DFT results

Crystal & System & Functional & Remark & Dissociation energy at 0 K [eV] \\
\hline
gas-phase dissociation GaMe(OH)⁻ → Ga(OH) + CH3⁻ & - & ωB97M-V//ωB97X-D3(BJ) & not checked against measurements & 2.16 \\
gas-phase fragmentation of the PtOCl⁻ anion to Cl⁻ and neutral PtO & - & ωB97M-V//ωB97X-D3(BJ) & not checked against measurements & 3.32 \\
the gas-phase dissociation SiCpH⁺ → SiCp + H⁺ & - & ωB97M-V//ωB97X-D3(BJ) & not checked against measurements & 9.19 \\
gas-phase dissociation CoMe(CO)2⁺ → Co(CO)2 + CH3⁺ & - & ωB97M-V//ωB97X-D3(BJ) & not checked against measurements; the double hybrid and the other functionals disagree; a ground state's spin is unsure & 4.18 \\
the gas-phase dissociation MnCl(CO)2⁻ → Mn(CO)2⁻ + Cl & - & ωB97M-V//ωB97X-D3(BJ) & not checked against measurements; a ground state's spin is unsure; spin-contaminated & 5.38 \\
gas-phase fragmentation of the SiHFBr⁻ anion to H⁻ and neutral SiFBr & - & ωB97M-V//ωB97X-D3(BJ) & not checked against measurements & 3.27 \\
gas-phase dissociation Nb(O)Me⁻ → NbMe⁻ + O & - & ωB97M-V//ωB97X-D3(BJ) & not checked against measurements; a ground state's spin is unsure & 7.79 \\
gas-phase dissociation TiMeCl3⁺ → TiMeCl2 + Cl⁺ & - & ωB97M-V//ωB97X-D3(BJ) & not checked against measurements & 7.05 \\
gas-phase dissociation C6H5Br⁺ → Ph⁺ + Br & parent molecule: bromobenzene & ωB97M-V//ωB97X-D3(BJ) & not checked against measurements & 2.71 \\
the gas-phase dissociation GaMe2(iPr)⁺ → GaMe(iPr)⁺ + CH3 & - & ωB97M-V//ωB97X-D3(BJ) & not checked against measurements & 1.25 \\
gas-phase fragmentation of the TaOBr⁻ anion to O⁻ and neutral TaBr & - & ωB97M-V//ωB97X-D3(BJ) & not checked against measurements; a ground state's spin is unsure & 8.22 \\
gas-phase dissociation FeCp(OH)⁻ → Fe(OH) + Cp⁻ & - & ωB97M-V//ωB97X-D3(BJ) & not checked against measurements; a ground state's spin is unsure & 2.62 \\
MoF$_4$Cl$_2$⁺ → F⁺ + MoF$_3$Cl$_2$ in the gas phase & - & ωB97M-V//ωB97X-D3(BJ) & not checked against measurements & 9.48 \\
dissociation of MoO⁻ into Mo⁻ and O in the gas phase & - & ωB97M-V//ωB97X-D3(BJ) & not checked against measurements; a ground state's spin is unsure & 5.73 \\
unimolecular decomposition of the free ZrI$_2$ cation to I + ZrI⁺ & - & ωB97M-V//ωB97X-D3(BJ) & not checked against measurements & 3.18 \\
gas-phase dissociation SiH3(hmds)⁺ → SiH3 + hmds⁺ (rearranged) & hmds: bis(trimethylsilyl)amido & ωB97M-V//ωB97X-D3(BJ) & not checked against measurements & 1.88 \\